Computed values

r2SCAN + T-matrix and Boltzmann transport predicts that a Ta(Ga) center in GaAs (gallium arsenide) (defect charge +2, carrier-phonon scattering not included) (remark: this method missed its lab check on dopants that give free carriers; the defect's scattering is probably a little low) has a defect concentration for a 10% reduction in lattice thermal conductivity at room temperature of 6.6e+18 per cm³ and a defect concentration for a 50% reduction in lattice thermal conductivity at room temperature of 9.3e+19 per cm³.

r2SCAN + T-matrix and Boltzmann transport predicts that Mn on Ga's site in ZnInGaO4 [R3m] (ordered model, neutral, 4 unpaired electrons, averaged over directions) (remark: this method missed its lab check; leaves out scattering by the defect's spin or reorientation; the real, disordered material conducts heat much less well) has a defect concentration for a 10% reduction in lattice thermal conductivity at room temperature of 4.6e+20 per cm³.

PBEsol (partly with r2SCAN force constants) + T-matrix and Boltzmann transport gives a Pd(Mg) center in MgO (magnesium oxide) (charge q = 0, 2S = 2) (remark: the same calculation in r2SCAN missed its lab check; leaves out scattering by the defect's spin or reorientation) a defect concentration for a 10% reduction in lattice thermal conductivity at room temperature of 2.7e+19 per cm³ and a defect concentration for a 50% reduction in lattice thermal conductivity at room temperature of 4.6e+20 per cm³.

HSE06 (partly with r2SCAN force constants) + T-matrix and Boltzmann transport gives an In(Zn) center in ZnTe (zinc telluride) (defect charge +1, carrier-phonon scattering not included) (remark: the same calculation in r2SCAN missed its lab check on dopants that give free carriers; the defect's scattering is probably a little low; the change in the bonds probably reaches beyond the atoms calculated) a defect concentration for a 10% reduction in lattice thermal conductivity at room temperature of 8.5e+19 per cm³.

r2SCAN + T-matrix and Boltzmann transport predicts that a Cu(Hf) center in m-hafnium oxide (q = -2, 1 unpaired electron, Cu displaced off-site, phonon–carrier scattering neglected, averaged over directions) (remark: this method missed its lab check on dopants that give free carriers; the defect's scattering is probably a little low; leaves out scattering by the defect's spin or reorientation; the host's anharmonic force constants fit less well than usual) has a defect concentration for a 10% reduction in lattice thermal conductivity at room temperature of 3.7e+19 per cm³ and a defect concentration for a 50% reduction in lattice thermal conductivity at room temperature of 5.5e+20 per cm³.

HSE06 (partly with r2SCAN force constants) + T-matrix and Boltzmann transport predicts that a Ti(i) center in cubic BN (boron nitride) [No. 216] (uncharged) (remark: the same calculation in r2SCAN missed its lab check; from a small supercell, whose images affect the defect strongly) has a defect concentration for a 10% reduction in lattice thermal conductivity at room temperature of 2.4e+18 per cm³ and a defect concentration for a 50% reduction in lattice thermal conductivity at room temperature of 3.5e+19 per cm³.

r2SCAN + T-matrix and Boltzmann transport gives interstitial Al in zinc-blende InAs [F-43m] (charge +3, no free-carrier scattering) (remark: this method missed its lab check on dopants that give free carriers; the defect's scattering is probably a little low; the host's gap nearly or wholly closes in this functional) a defect concentration for a 10% reduction in lattice thermal conductivity at room temperature of 7.3e+18 per cm³ and a defect concentration for a 50% reduction in lattice thermal conductivity at room temperature of 1.5e+20 per cm³.

PBEsol (partly with r2SCAN force constants) + T-matrix and Boltzmann transport predicts that P on O's site in bixbyite In2O3 [Ia-3] (charge +3, P relaxed off the site, like an interstitial beside a vacancy, no free-carrier scattering) (remark: the same calculation in r2SCAN missed its lab check on dopants that give free carriers; the defect's scattering is probably a little low) has a defect concentration for a 10% reduction in lattice thermal conductivity at room temperature of 6e+18 per cm³ and a defect concentration for a 50% reduction in lattice thermal conductivity at room temperature of 1.1e+20 per cm³.